First-principles data

| formula | symmetry | method | result |
|---|---|---|---|
| F2 Ga1 O8 S2 Tl1 | P2_1/c | HSE06 | calculated band gap 4.27 eV |
| CuHf2N3 | R-3m | HSE06 | calculated minimum direct band gap 2.69 eV; calculated band gap including spin-orbit coupling 2.41 eV; density ρ 9.90 g/cc; formation energy ΔEcp relative to the most competing phases 20 meV/atom |